Calculated properties

[HSE06 on r²SCAN+rVV10 geometries] superlattice of alternating rutile TiO₂ and GeO₂ layers in the (001) orientation, alternating 2 and 1 cation planes, zero stress (remark: not checked against measurements): E − [0.667 E(rutile TiO₂) + 0.333 E(rutile GeO₂)] = 75.4 meV per formula unit